Computed values

* Mn6V3NbTa2 (space group Cmmm), +1% (010) biaxial strain: HSE06 volume 13.0 Å³/atom